First-principles data

compound & case & theory & remark & nuclear quadrupole coupling constant C_Q of ⁶⁷Zn [MHz] \\
\hline
amorphous InGaZnO4 (cooled at 3 K/ps) & Zn atom (bonded to 4 O; 3.26 Å from the defect) at interstitial H (charge -1; as a hydroxyl; nearest metals Zn at 2.5 Å, Zn at 2.6 Å, Ga at 2.7 Å, Zn at 2.8 Å and Ga at 3.2 Å) & LAK on r²SCAN geometries & such values missed their lab check; a learned potential made the glass; metals trap two of the electrons, and in HSE06 such forms are almost never as stable as charge +1; includes a lasting rearrangement of the glass & 26.9 \\